Calculated properties

Within GGA-PBEsol, the Co-Al compound CoAl [Cm] is found to have a min. Co–1NN distance of 2.405 Å and a longest Co bond length in the first coordination shell of 2.871 Å. Y2GaInN4 (yttrium gallium indium nitride) [R3m] was studied in MACE-MPA-0+D3(BJ) (machine-learned potential) (remark: doubtful: the cell is unstable against strain in DFT), where its G_Hill equals 57.82 GPa, its aggregate Young's modulus Y (VRH) equals 155.2 GPa, its elastic constant C11 equals 256.2 GPa, its elastic constant C12 equals 130.6 GPa, its elastic constant C13 equals 95.07 GPa and its elastic constant C33 equals 316.4 GPa. La2TaNbO8 (lanthanum tantalum niobium oxide) [P2] (uniaxially strained by +1% along [001], zero transverse strain) was studied in GGA-PBEsol, where its average nearest-neighbor distance equals 2.004 Å, its min. Nb–1NN distance equals 1.856 Å and its longest Nb bond length in the first coordination shell equals 2.241 Å. Within GGA-PBEsol, Ba2ScNbO6 (barium scandium niobium oxide) [Amm2] is found to have a theoretical density of 6.054 g/cm^3, an average nearest-neighbor distance of 2.134 Å, a lattice parameter a of 8.220 Å, a unit cell dimension b of 5.817 Å, a lattice constant c of 5.834 Å and an average Ba-site bond length (12 nearest neighbors) of 2.918 Å. Within GGA-PBE, Cd3Pr [R-3m] (-1% biaxial strain in the (0001) plane) is found to have a magnetization M of 0.00 μB/atom. NbZrGe2O8 [I-4m2] was studied in MACE-MPA-0 (machine-learned potential), where its lowest ω_opt(Γ) (< 0 if imaginary) equals 115.7 1/cm. Within PET-OMat-S (machine-learned potential), the Pd-Pt-Ni compound PdPt2Ni9 [Cmmm] is found to have an E_f of -0.04 eV/atom. GaB2N2As [P3m1] (10 GPa) was studied in GGA-PBE, where its mean atomic volume equals 10.1 Å3/atom.